Calculated properties

adsorbed CHCCHCHCHC on Al/Ru-terminated RuAl(110) / r2SCAN+rVV10//rev-vdW-DF2 (remark: the same calculation in rev-vdW-DF2 missed its lab check; the slab's lower magnetic state isn't used) / energy of formation from CH4(g) and H2(g): 6.20 eV
interstitial O near the SiO2/Si(001) interface, 0.1 Å into the amorphous SiO2 from interface 1, bonded to 2 Si at charge 0, Fermi level at the VBM of Si, against O2 molecules / r²SCAN (remark: one site in one model; not checked against measurements) / formation energy, charge state 0: -4.42 eV
TaBr/Si-terminated TaSi2(10-12) with an Cl precoverage of 3.9 nm⁻², supercell area of 1.53 nm² / rev-vdW-DF2 (remark: this method missed its lab check on clean surfaces; the layer rearranges into a higher form than its reference, and a lower one may exist) / formation energy, ΔE_form, using solid Ta, HBr gas and H2 gas as references: -1.60 eV / ΔE_ads relative to the clean surface (positive = weaker adsorption): 0.14 eV
Al(ads) on Rh(111) predosed with Al to 11.4 atoms per nm², supercell area of 1.57 nm² / rev-vdW-DF2 (remark: this method missed its lab check on clean surfaces; the surface itself rearranges; the layer has a lower arrangement that the search missed; the search may have missed a lower arrangement of the layer) / formation energy with solid elemental Al as reference: -0.88 eV